Computed values

formula & case & theory & remark & result \\
\hline
non-crystalline In-Zn oxide of metal composition In:Zn = 2:1 & In atom (bonded to 5 O at 2.08 to 2.28 Å), defect-free, quenched sample 3 & HSE06 on r²SCAN geometries & such values missed their lab check, which had only other elements; a learned potential made the glass & quadrupole coupling C_Q of ¹¹⁵In 329 MHz \\
amorphous mixed oxide of indium, gallium and zinc in the atomic proportions 2:3:1 & In atom (bonded to 5 O; 3.57 Å from the defect) at an O vacancy holding two H (charge +2; as one H on metal and a hydroxyl; the missing O was bonded to 2 In and 2 Ga; nearest metals Ga at 1.9 Å, Ga at 2.4 Å, In at 2.5 Å, In at 3.0 Å and In at 3.4 Å) & HSE06 on r²SCAN geometries & such values missed their lab check, which had only other elements; a learned potential made the glass & quadrupole coupling C_Q of ¹¹⁵In -212 MHz \\
non-crystalline In-Ga oxide of metal composition In:Ga = 1:1 & In atom (bonded to 6 O; to 5 O without the defect; 2.67 Å from the defect) at two interstitial H from a split H2 (charge 0; as one H on metal and a hydroxyl; the metals nearest to either H are In at 1.8 Å, Ga at 2.3 Å, In at 2.7 Å, In at 2.7 Å and In at 2.8 Å) & HSE06 on r²SCAN geometries & such values missed their lab check, which had only other elements; a learned potential made the glass & quadrupole coupling C_Q of ¹¹⁵In -292 MHz \\
non-crystalline In-Ga oxide of metal composition In:Ga = 2:1 & In atom (bonded to 5 O; 2.76 Å from the defect) at interstitial H (charge -1; as a hydroxyl; nearest metals In at 2.8 Å, In at 2.8 Å, In at 3.0 Å, In at 3.0 Å and In at 3.2 Å) & LAK on r²SCAN geometries & such values missed their lab check, which had only other elements; a learned potential made the glass; metals trap two of the electrons, and in HSE06 such forms are almost never as stable as charge +1; includes a lasting rearrangement of the glass & quadrupole coupling C_Q of ¹¹⁵In -214 MHz \\
amorphous mixed oxide of indium, gallium and zinc in the atomic proportions 3:1:1 & In atom (bonded to 5 O; 3.47 Å from the defect) at interstitial H (charge -1; as H on metal; nearest metals Ga at 1.8 Å, In at 1.9 Å, Zn at 3.0 Å, In at 3.4 Å and In at 3.4 Å) & r2SCAN meta-GGA & such values missed their lab check, which had only other elements; a learned potential made the glass; usually not the lowest form at this charge & quadrupole coupling C_Q of ¹¹⁵In 198 MHz; field-gradient asymmetry η 0.66 \\
amorphous In$_2$O$_3$ (a-In$_2$O$_3$) & In atom (neighbours O at 2.13, 2.18, 2.20, 2.25 and 2.29 Å; H at 1.89 Å; nearest metal In at 3.21 Å; 1.89 Å from the defect) at an O vacancy holding one H (charge +1; as H on metal; the missing O was bonded to 4 In; nearest metals In at 2.3 Å, In at 2.4 Å, In at 2.5 Å, In at 2.6 Å and In at 3.5 Å) & r2SCAN meta-GGA & such values missed their lab check, which had only other elements; a learned potential made the glass & quadrupole coupling C_Q of ¹¹⁵In 164 MHz; field-gradient asymmetry η 0.10 \\
non-crystalline In-Zn oxide of metal composition In:Zn = 1:1 & In atom (neighbours O at 2.09, 2.14, 2.17, 2.23 and 2.46 Å; H at 1.83 Å; nearest metal Zn at 2.80 Å; 1.83 Å from the defect) at an O vacancy holding two H (charge 0; as two H on metals; the missing O was bonded to 3 In and 1 Zn; nearest metals Zn at 1.9 Å, In at 2.1 Å, In at 2.2 Å, In at 2.8 Å and In at 3.0 Å) & HSE06 on r²SCAN geometries & such values missed their lab check, which had only other elements; a learned potential made the glass; the sign means little, as η is near 1 & quadrupole coupling C_Q of ¹¹⁵In 231 MHz; field-gradient asymmetry η 0.92 \\
non-crystalline In-Ga oxide of metal composition In:Ga = 1:5 & In atom (bonded to 5 O at 2.08 to 2.26 Å), defect-free, quenched sample 3 & r2SCAN meta-GGA & such values missed their lab check, which had only other elements; a learned potential made the glass & quadrupole coupling C_Q of ¹¹⁵In -239 MHz; field-gradient asymmetry η 0.53 \\